compound & space group & system & functional & remark & result \\
\hline
tetragonal (P42/nmc) HfO2 & - & clamped to the polar phase's (101) plane at +1% biaxial strain, in its own lowest orientation & r²SCAN & the same calculation in r2SCAN+rVV10 missed its lab check; functionals disagree widely & orientationally averaged static dielectric constant, clamped cell 111.5; static permittivity normal to the film at fixed strain, with its fourfold axis at about 45° to the film's normal 88.0; smallest principal component of the clamped static dielectric tensor 16.5; second-largest principal static permittivity at constant strain 146.9; maximum principal value of the clamped static dielectric tensor (constant strain) 171.0 \\
amorphous phase of TiO$_{2}$ & - & one H2 molecule, lowest-energy solute site in one amorphous cell, centred 2.45 Å from the nearest atom of the solute-free host, minimum solute–host separation r(H–O) = 2.14 Å & r2SCAN+rVV10 & not checked against measurements; a learned potential made the glass & incorporation energy relative to the isolated gas species (negative if bound) 0.12 eV; ΔZPE of dissolution 0.13 eV \\
ZnO (wurtzite), Li content 8.33% and Ga content 8.33% of cation sites & - & zero pressure, one Zn$_{40}$Li$_{4}$Ga$_{4}$O$_{48}$ SQS & r²SCAN & not checked against measurements & cell parameter a 3.228 Å; cell length c 5.177 Å \\
CH4 adsorbed on Co/Si-terminated CoSi2(110) & - & - & rev-vdW-DF2 & this method missed its lab check & energy of adsorption (negative = exothermic) -0.14 eV \\
a stack of Si3N4 on Si(111) & - & interface 1 & r²SCAN & one small model of the interface; the same calculation in HSE06 missed its lab check & ΔE$_{v}$ (Si VBM − a-Si$_{3}$N$_{4}$ VBM) 1.16 eV; ΔE$_{C}$ = E$_{C}$(a-Si$_{3}$N$_{4}$) − E$_{C}$(Si) 1.63 eV \\
the product complex of the gas-phase ligand exchange CrO2Cl2 + AlH3 → CrH(O)2Cl + AlH2Cl & - & singlet & ωB97X-D3(BJ) & - & Al–Cl separation for the bond created by the reaction 2.08 Å; MBO(Al–Cl) for the bond formed during the reaction 1.22 \\
interfacial Zn in the Rh(111)/Si$_{3}$N$_{4}$(0001) coincidence interface (beta polymorph of Si$_{3}$N$_{4}$) & - & substitutional at the most loosely packed Rh site, 1.56 nm² per solute, 25:3 supercell matching, rotation 30°, in-plane strain in Si$_{3}$N$_{4}$ of 2% and 2% & r²SCAN & not checked against measurements; an idealized interface, with no sites tried inside the Si3N4 & E$_{seg}$ relative to a substitutional site in bulk Rh (negative if bound) -0.54 eV \\
methylated amorphous SiO$_{2}$ with 2.8 Si-CH$_{3}$/nm² and 1.4 OH/nm² (model of SiOCH) & - & reaction [C5H9O2]* + Ru(tmm)(CO)3 → [C5H9O2]Ru(tmm)(CO)2* + CO (Ru(tmm)(CO)3 = tricarbonyl(trimethylenemethane)ruthenium) at a full inhibitor layer of pivalic acid (bound by tBuCOOH + OH* → C5H9O2* + H2O; 0.7 per nm²), surface cell area 1.45 nm² & ωB97M-V//r2SCAN+rVV10 & not checked against measurements; one patch of a glass that a learned potential made; the slab may have a lower form & ΔE$_{r}$ for forming the adsorbed products from the non-interacting reactants 1.09 eV; reaction energy from the separated reactants to the separated products 1.10 eV \\
the aqueous equilibrium [Hf(OH)4(H2O)2] + C2H2O4 ⇌ [Hf(C2O4)(OH)2(H2O)3] + H2O & - & ligand, in any protonation state: oxalate & r2SCAN-D4/SMD//B3LYP-D4 with 12 explicit outer waters & not checked against measurements, and ωB97M-V/SMD's mean absolute error on binding constants is 1.8 log units & decimal logarithm of the equilibrium constant K at 25 °C 14.6 \\
polar orthorhombic (Pca21) ZrO2 with Ga on 6.25% of the cation sites and compensating vacancies on 1.56% of the O sites & - & stress-free, one quasi-random Zr30Ga2O63 cell, single domain, axis 1 the long one and 3 along the polarization as counted from fluorite & HSE06 & not checked against measurements & piezoelectric charge constant d33 -0.6 pm/V; piezoelectric charge constant d31 -4.2 pm/V; piezoelectric charge constant d32 -3.5 pm/V; piezoelectric charge constant d15 -5.5 pm/V; piezoelectric charge constant d24 12.4 pm/V; d$_{33,f}$ with in-plane substrate clamping, along c -2.76 pm/V \\
InP & F-43m & ordered alloy with Ga on 1 of 8 In sites, neutral In7GaP8 cell of symmetry F-43m, in shear on (111) along [11-2], other stresses relaxed & r²SCAN & not checked against measurements; earlier instabilities weren't tested & ideal shear strength (first maximum of the true stress) 4.96 GPa; engineering shear strain γ$_{m}$ corresponding to the stress maximum 38.5 %; ideal shear strength change (τ$_{alloy}$ − τ$_{host}$)/τ$_{host}$ 4.3 % \\
4H-SiC & P6$_{3}$mc, No. 186 & diffusion of the N$_\text{C}$-V$_\text{C}$ complex, path: the lowest for long-range travel within one plane, charge -1 & r²SCAN & a rival form or path lies close; not checked against measurements & migration volume (positive if pressure raises the barrier) 3.8 Å³; ∂E$_{m}$/∂ε$_{biax}$ in the (001) plane, tensile strain positive -294 meV/%; smallest signed change in migration barrier per unit tensile strain over all orientations, uniaxial stress along [100] -218 meV/%; (∂E$_{m}$/∂ε)_max over orientations, uniaxial stress along [100], tension positive -58 meV/% \\
Ru(CH$_{2}$CHCHCH$_{2}$)(CO)$_{3}$* dissociation to Ru(CH$_{2}$CHCHCH)(CO)$_{3}$* + H* at the (0001) surface of ruthenium & - & - & optB88-vdW//rev-vdW-DF2 & this method puts whole depositions too far uphill & reaction energy for separately adsorbed reactants and products -0.26 eV \\
hydroxylated monoclinic ZrO2(-111), with 4.5 bridging OH per nm² & - & etch step *Zr + *OH + HF(g) → *Zr-F + H2O(g) (HF turning OH into H2O), 1.33 nm² cell & ωB97M-V//r2SCAN+rVV10 & not checked against measurements & E$_{ads}$ before reaction (negative = bound) -0.90 eV; reaction energy from the separated reactants to the separated products -0.47 eV; reaction energy with products still adsorbed, relative to the separated reactants -1.73 eV; energy to desorb the gaseous product 1.26 eV \\
As$_{2}$Se$_{3}$ & C2/m, No. 12 & W$_\text{As}$, 4i Wyckoff site, 6 Se neighbours, mean distance 2.68 Å & DD-RSH-CAM & - & nearest-neighbor W-As distance (charge state -4) 2.39 Å; off-centre displacement of the W atom at charge -4 0.53 Å \\
monoclinic (P21/c) HfO2 with Dy on 6.25% of the cation sites and compensating vacancies on 1.56% of the O sites & - & stress-free, one quasi-random Hf30Dy2O63 cell & PBEsol & not checked against measurements & energy difference from the polar Pca2_1 phase, E − E(Pca2_1) -50.0 meV per formula unit \\
third saddle point on the path by which water, aided by H$_{3}$PO$_{4}$, cleaves the Si–N bond of the silicon nitride model compound SiH(OH)$_{2}$-NHSiH$_{3}$ in aqueous solution & - & 3 further explicit waters, etchant at 1 mol/L, associative path; at this point: Si-N breaks & B3LYP-D4/C-PCM & - & interatomic distance r(Si-N) for the bond to the departing group 2.489 Å; imag. freq. (abs. value) 143 cm-1 \\
gas-phase EI fragmentation pathway TiF$_{3}$ + e⁻ → TiF$_{2}$ + F⁺ + 2e⁻ & - & - & B2GP-PLYP-D3(BJ)//ωB97X-D3(BJ) & not checked against measurements & thermodynamic threshold energy at 0 K 23.68 eV \\
the reaction Ir(C2H5)(CO)3* + H* → Ir(CO)3* + C2H6* on Al/Ir-terminated IrAl(110) & - & - & optB88-vdW//rev-vdW-DF2 & the same calculation in rev-vdW-DF2 missed its lab check & E$_{TS}$ − E$_{IS}$, with the reactants adsorbed separately as the initial state 1.01 eV \\
amorphous-phase ZrF$_{4}$ & - & reaction ZrCl2* + F* + SiCl4(g) → ZrCl3* + SiFCl3(g) at a top Zr atom (originally bonded to 6 F), 1.39 nm² supercell & HSE06-D3(BJ)//r2SCAN+rVV10 & not checked against measurements; a state may be metastable; one site of one small amorphous model & reaction energy of the ligand's uptake 0.23 eV \\
gaseous Cr(CO)3 & - & name: tricarbonylchromium & ωB97X-D3(BJ) & a ground state's spin is unsure & Hirshfeld charge on Cr 0.28 e; lowest CO ligand charge (Hirshfeld) -0.14 e; maximum Hirshfeld ligand charge q$_{max}$(CO) -0.07 e; Hirshfeld spin on Cr 3.55; minimum Hirshfeld spin population on a single CO ligand -0.03; max Hirshfeld ρ$_{spin}$ on one CO ligand 0.24 \\
Si & Fd-3m, No. 227 & Sn on Si's site at the coherent twin boundary on (111), q = 0 & r2SCAN (VASP) & - & net atomic charge of Sn from Bader analysis, site nearest the fault plane 0.1 e; minimum Sn–Si separation for the site nearest the fault plane 2.532 Å; off-center displacement of Sn at the site closest to the fault plane 0.01 Å; tin Bader net charge away from the fault (bulk-like site) 0.1 e; d$_{min}$(Sn–Si) far from the fault 2.530 Å; distance of the Sn atom from its ideal site in the bulk-like region far from the fault 0.00 Å \\
SiCl$_{3}$CH$_{3}$/MoSi$_{2}$(10-11) (hexagonal phase, Si termination) & - & - & r2SCAN+rVV10//rev-vdW-DF2 & the same calculation in rev-vdW-DF2 missed its lab check & energy of adsorption (negative = exothermic) -0.48 eV; formation energy relative to CH$_{4}$(g), SiH$_{4}$(g), HCl(g) and H$_{2}$(g) -2.97 eV \\
aqueous conversion of [Fe(C10H12N2O8)(H2O)]⁻ (pentagonal bipyramidal, sextet, ligand bound by 2 amine N and 4 carboxyl O) to [Fe(C10H12N2O8)]⁻ (octahedral, sextet, ligand bound by 2 amine N and 4 carboxyl O) & - & balanced by liquid water; ligand, in any protonation state: ethylenediaminetetraacetate & ωB97M-V/SMD//B3LYP-D4 with 12 explicit outer waters and a learned potential's vibrations & not checked against measurements; unsure by about 10 kJ/mol; a ligand is largely a radical, so the oxidation state is only formal & standard Gibbs energy change (ΔG°, 25 °C) 47.0 kJ mol⁻¹ \\